At the DFT-HSE06 level, Ac₂GaN₃ (space group Cmcm) shows a calculated smallest direct gap of 2.16 eV and a calculated band gap with SOC of 2.00 eV.
According to DFT-HSE06, MgZrN₂ (space group I4₁/amd) has a calculated smallest direct gap of 1.59 eV and a calculated band gap with SOC of 1.57 eV.